Simulation summary

We ran HSE06 on phosphorus replacing a dangling-bond carbon atom back-bonded to three silicon atoms close to the interface of SiO$_{2}$ with the polar surfaces of 4H-SiC (at a depth of 1.0 Å in 4H-SiC, measured from interface 2 between its C face (000-1) and SiO$_{2}$) (remark: one site in one model; shallow levels aren't counted) and found that its stable charge across the gap of 4H-SiC is 0.00 e.